Computed values

We ran HSE06 on substitutional Mo at the W site in a freestanding 2H-WSe2 monolayer under a compressive biaxial strain of 2% and found that its most stable charge state for EF at midgap is 0.00 e and its single stable charge state is 0.00 e.

We ran dielectric-dependent range-separated hybrid r2SCAN on Ti on W's site in free-standing monolayer WS2 (2H) under 2% biaxial tension (remark: a charge is only barely stable) and found that its most stable charge state for EF at midgap is -1 e, its stable charge state, max. is 1 e and its minimum stable charge state is -2 e.